Simulation summary

Within PET-OMat-S (machine-learned potential), ZnRu₉Fe₂ (P4/mmm, no. 123) (remark: without LO-TO splitting) is found to have a top zone-centre optical mode of 240 cm-1. Within PBEsol, LaLi3Al2 (P6/mmm) (remark: without LO-TO splitting) is found to have a top zone-centre optical mode of 459 cm-1. Within PBEsol, Ti4Mo3 (R-3m) (remark: without LO-TO splitting) is found to have a top zone-centre optical mode of 240 cm-1. Within PET-OMat-S (machine-learned potential), Ni₂RhIrMo₄ (P4/mmm, no. 123) (remark: without LO-TO splitting) is found to have a top zone-centre optical mode of 228 cm-1. AgZnIn2 (R-3m) was studied in PET-OMAD-S (machine-learned potential) (remark: without LO-TO splitting), where its top zone-centre optical mode equals 179 cm-1. Al₂Ga₂NSb₃ (P3m1, no. 156) was studied in PET-OMat-S (machine-learned potential) (remark: without LO-TO splitting), where its top zone-centre optical mode equals 550 cm-1. Within PET-OMat-S (machine-learned potential), TiNi4Ge5 (P4/mmm) (remark: without LO-TO splitting) is found to have a top zone-centre optical mode of 243 cm-1. Hf₃Ge₄ (Cmcm, no. 63) was studied in MACE-MPA-0 (machine-learned potential) (remark: without LO-TO splitting), where its top zone-centre optical mode equals 227 cm-1.